β-Si3N4(0001) with 6.0 NH2 and 6.0 NH per nm², band of the antisymmetric N-H stretch of hydrogen-bonded NH2 bonded to Hf and Si (one mode per cell) at the reacting site before the step N-HfCl3* + N2H4 → N-HfCl2(NHNH2)* + HCl (earlier: HfCl4 binds at N-H and loses Cl as HCl), 1.5 nm² cell
functional: DFT (PBEsol)
mean length of the bonds involved in the stretch: 1.034 Å

saddle-point configuration for an inward P hop at the (Si,Ti)-terminated TiSi(210) surface, axes b < c < a, 1.0 P atoms/nm², between its most stable site on the surface and that up to 2.15 Å deep
functional: rev-vdW-DF2
remark: the saddle leads to a state with a displaced host atom
h_P above the clean-surface top atomic plane: -1.59 Å
shortest d(P–Ti): 2.26 Å
shortest d(P–Si): 2.47 Å
Bader effective charge of P: -1.32 e

the gas-phase oxidative addition RuCl2(CO)2 + CH4 → RuH(CH3)Cl2(CO)2
functional: PW6B95-D3(BJ)//ωB97X-D3(BJ)
remark: the same calculation in ωB97M-V missed its lab check on activation energies; a lower saddle may exist
relative enthalpy ΔH of the singlet TS in step 2 of 2 at 298 K (separated reactants as zero): 133.2 kJ/mol

Ge(100)-(2×1) with every dimer capped by one OH and one H, the OH groups aligned on one side of the row, surface O atom (bonded to Ge, and to Al of the adsorbate; level with the adsorbate-free surface's top heavy atom) beside the adsorbed product of the step O-H* + AlMe3 → O-AlMe2* + CH4, θ = 0.78 nm⁻²
functional: r2SCAN on r2SCAN+rVV10 geometries
remark: the product may have lower forms
ground-state q_Bader(O): -1.41 e
q_Bader(O) with the core hole (hole charge included): -0.83 e

Co diffusion along the (21-31) twin boundary in hcp Ru
functional: DFT (PBEsol)
remark: the same calculation in r2SCAN missed its lab check
migration barrier of the Co_Ru–V_Ru complex in the [-12-1-3] direction: 1.44 eV
migration barrier of the pair of substitutional Co and a vacancy on Ru sites (in the plane, perpendicular to [-12-1-3]): 2.26 eV
barrier to cobalt migration by an interstitial or interstitialcy mechanism along [-12-1-3]: 1.63 eV
migration barrier of the Co interstitial or interstitialcy (in the plane, perpendicular to [-12-1-3]): 2.18 eV

aqueous Si-N bond cleavage of SiF2-NH in the SiF2NH(SiH2NH) ring (silicon nitride cluster model) by water, associative pathway in pure water, 3 extra explicit H2O
functional: PBE0-D3(BJ)/SMD//B3LYP-D4
remark: this method missed its lab check; the change with temperature is unreliable; ωB97M-V's Si-N barriers are far below those from measured etch rates
log10 of the per-bond transition state theory rate in s⁻¹ at 80 °C in pure H2O: 7.4
log10 of the per-bond transition state theory rate in s⁻¹ at 160 °C in pure H2O: 7.1

hydroxylated m-HfO2(-111) with 2.3 terminal and 2.3 bridging OH groups per nm², band of the bend of CH bonded to two C and Ru (the 6th highest in wavenumber of 6 such; 5 modes per cell) at the reacting site after the step O-H* + RuCp2 → O-Ru(C5H5)* + CpH, lateral cell size 1.3 nm²
functional: DFT (PBEsol)
remark: not checked against measurements; the product may have lower forms; rough, from few k-points
total in-plane IR intensity per cell (both components added): 64 km/mol

gaseous MoMeF3, name: trifluoro(methyl)molybdenum
functional: G0W0@ωB97X-D3(BJ)//ωB97X-D3(BJ)
remark: not checked against measurements
IE of occupied level 7, numbered from the top with degenerate levels merged: 15.5 eV
IE of occupied level 8, numbered from the top with degenerate levels merged: 16.2 eV
IE of occupied level 9, numbered from the top with degenerate levels merged: 16.4 eV
IE of occupied level 10, numbered from the top with degenerate levels merged: 16.6 eV
IE of occupied level 11, numbered from the top with degenerate levels merged: 22.6 eV
IE of occupied level 12, numbered from the top with degenerate levels merged: 36.0 eV

pristine AlN (10-10) facet, C atom (in C10H24N3W; bonded to 3 H and C; one of 6 alike) of reacted W(NtBu)2(NMe2)2 (split into C10H24N3W (on Al and N) and C2H6N (on Al)), θ = 0.59 nm⁻²
functional: r2SCAN+rVV10
remark: other products may be lower
minimum bond distance r_min(C–H): 1.08 Å
maximum bond distance r_max(C–H): 1.09 Å
C–C bond length: 1.53 Å
perpendicular height above the outermost heavy atom of the adsorbate-free substrate: 4.8 Å

hydroxylated (-111) face of monoclinic-phase ZrO2 bearing 4.5 bridging OH groups per square nanometer, C atom (bonded to 3 H and C; one of 6 alike) of intact adsorbed SiH2(NHtBu)2, θ = 0.75 nm⁻²
functional: PBEsol ΔSCF on r2SCAN+rVV10 geometries
remark: not checked against measurements; a bond of the surface opens
core-level C 1s binding-energy shift (relative to C bonded to 3 H and C in gaseous SiH2(NHtBu)2): -0.84 eV

amorphous mixed oxide of indium, gallium and zinc in the atomic proportions 3:1:1, O atom (bonded to 3 In and 1 Zn; 2.46 Å from the defect) at an O vacancy holding two H (charge 0; as two H on metals; the missing O was bonded to 1 In and 2 Ga; nearest metals Ga at 2.0 Å, Ga at 2.2 Å, In at 2.7 Å, In at 3.4 Å and In at 3.6 Å)
functional: r2SCAN meta-GGA
remark: such values missed their lab check; a learned potential made the glass; the sign means little, as η is near 1
¹⁷O quadrupolar coupling constant C_Q: 2.74 MHz
electric field gradient asymmetry parameter: 0.96

CO2* → CO* + O* on Al/Cu-terminated θ-CuAl2(101)
functional: r2SCAN+rVV10//rev-vdW-DF2
remark: the same calculation in rev-vdW-DF2 missed its lab check; the surface itself rearranges
activation energy (E_a) relative to the adsorbed reactant state: 0.73 eV
transition-state energy relative to the gas-phase reactant: -0.11 eV

interstitial B at the Σ3 (112)[1-10] symmetric tilt grain boundary in fluorite CoSi2, one solute atom per 1.04 nm²
functional: RPBE
remark: not checked against measurements; it's nearly two separate defects in one place
segregation energy from its most stable form, which pushes one Co off its site into an interstice, in bulk CoSi2 (negative if bound) (most stable site): -0.21 eV

a-GaZnO (Ga:Zn = 5:1), Ga atom (bonded to 4 O; 3.98 Å from the defect) at interstitial H (charge -1; as a hydroxyl; nearest metals Ga at 2.3 Å, Ga at 2.5 Å, Ga at 2.6 Å, Zn at 2.7 Å and Ga at 2.9 Å)
functional: r2SCAN meta-GGA
remark: not checked against measurements; a learned potential made the glass; metals trap two of the electrons; without the cell's charged background, about 0.2 eV higher per unit of positive charge; with the core hole its sign may differ
Ga 1s binding energy shift without final-state effects, relative to the Ga average in the defect-free film: -0.18 eV
Ga 1s binding energy shift in the initial-state approximation, relative to the same atom without the defect: -0.20 eV

zinc-blende Si0.5Ge0.5 (F-43m, #216), Se_Si center, an ordered alloy, charge +1, spin 1/2, about Td symmetry, nucleus: Si with 4 Ge at 2.40 Å, 5.92 Å from the atom with the most spin, mean of 12 alike
functional: HSE06 hybrid DFT
remark: the isotropic part lacks core polarization
isotropic hyperfine interaction with the ²⁹Si nucleus: -13.2 MHz
silicon-29 dipolar hyperfine coupling constant (A∥ − A_iso)/2: -0.63 MHz

reaction Cu(P(CH3)3)(Cp)* + O* → Cu(cyclo[CCHCHCHCH])(P(CH3)3)* + OH* on Cu(111)
functional: harmonic transition-state theory on optB88-vdW//rev-vdW-DF2
remark: the same calculation in rev-vdW-DF2 missed its lab check on barriers
log10(k_f/s⁻¹) at 200 °C, per site at unit coverages: 5.1
log10(k_f/s⁻¹) at 300 °C, per site at unit coverages: 6.4
log10(k_f/s⁻¹) at 400 °C, per site at unit coverages: 7.4

tantalum mononitride (TaN) (P-6m2, #187), Ge_Ta center
functional: RPBE on r2SCAN geometries
remark: not checked against measurements
defect formation energy of dissolved Ge, chemical potentials fixed by bulk Ge and bulk Ta: 4.20 eV

gaseous InMe2(NMe3), name: dimethyl(trimethylamine)indium
functional: binary-encounter-Bethe (BEB) theory on Hartree-Fock orbitals with an ωB97M-V threshold
remark: this method missed its lab check
peak electron-impact total ionization cross section (TICS): 20.9 Å²

the gas-phase oxidative addition Mo(C6H6)(CO)2 + CH3OH → MoH(C6H6)(CH3O)(CO)2
functional: transition-state theory with Eckart tunneling on ωB97M-V//ωB97X-D3(BJ)
remark: this method missed its lab check on rates; may be far slower at low pressure
log10 of the ratio of reaction rate to collision rate at 100 °C in the high-pressure limit: -9.1
log10 of the ratio of reaction rate to collision rate at 200 °C in the high-pressure limit: -8.4
log10 of the ratio of reaction rate to collision rate at 300 °C in the high-pressure limit: -7.8
log10 of the ratio of reaction rate to collision rate at 400 °C in the high-pressure limit: -7.4

NaCl (Fm-3m), in tension along [111], other stresses relaxed
functional: r2SCAN meta-GGA
remark: past the first instability in r2SCAN
lowest normal-mode frequency of a small supercell at tensile strain ε = 22.5% (centre-of-mass translations omitted, negative for an unstable mode): 1.11 THz
lowest normal-mode frequency of a small supercell at tensile strain ε = 25% (centre-of-mass translations omitted, negative for an unstable mode): -0.29 THz
lowest normal-mode frequency of a small supercell at tensile strain ε = 27.5% (centre-of-mass translations omitted, negative for an unstable mode): -1.36 THz
lowest normal-mode frequency of a small supercell at tensile strain ε = 42.5% (centre-of-mass translations omitted, negative for an unstable mode): -3.96 THz

Si (Fd-3m), Fe on Si's site at the perfect 60° dislocation, Burgers vector 1/2⟨110⟩, line along ⟨110⟩, glide plane (111), core structure: glide set, with a 5/7 ring and its core atoms paired along the line, one defect per 15.4 Å of line
functional: r2SCAN meta-GGA
remark: this method missed its lab check
binding energy to the dislocation in charge state 0 (positive = attractive): 1.58 eV

Si-N hydrolysis step in acidic wet etching of SiCN (modeled by the Si(OH)3-N(CH3)SiH3 cluster) with aqueous H3O⁺, associative attack at 1 molar etchant, with 3 more water molecules included explicitly
functional: ωB97M-V/SMD//B3LYP-D4
remark: this method missed its lab check; the change with temperature is unreliable; ωB97M-V's Si-N barriers are far below those from measured etch rates
largest free energy barrier at 80 °C measured from the reactants or any preceding minimum: 42.8 kJ/mol
log10(k_Eyring/s⁻¹) per bond at 80 °C with 1 mol/L etchant: 6.5
largest free energy barrier at 160 °C measured from the reactants or any preceding minimum: 58.2 kJ/mol
log10(k_Eyring/s⁻¹) per bond at 160 °C with 1 mol/L etchant: 5.9

a single Pd adatom at a close-packed step of Ag(100)
functional: transition-state theory on RPBE with r2SCAN+rVV10's prefactor
remark: the same calculation in r2SCAN+rVV10 missed its lab check on barriers; the prefactor is assumed, and may be tenfold off
exchange rate per path for step descent at 25 °C: 1.6e+06 s⁻¹
exchange rate per path for step descent at 100 °C: 2.9e+07 s⁻¹
exchange rate per path for step descent at 250 °C: 8e+08 s⁻¹
exchange rate per path for step descent at 400 °C: 5e+09 s⁻¹

α-cristobalite SiO2(101) slab with 4.9 single Si–OH groups per square nanometer of surface, reaction O-GaMe2* + glycol → O-GaMe(OCH2CH2OH)* + CH4 (co-reactant's ligand exchange; following O-H* + GaMe3 → O-GaMe2* + CH4; the grafted Ga is bonded to one O and one OH of the surface), periodic cell with a 1.63 nm² cross section
functional: RPBE//r2SCAN+rVV10
remark: r2SCAN+rVV10 missed its lab check on barriers
energy barrier relative to the adsorbed reactants: 1.37 eV
relative energy of the TS (separated reactants = 0): 0.78 eV
reverse barrier height measured from the adsorbed product state: 1.32 eV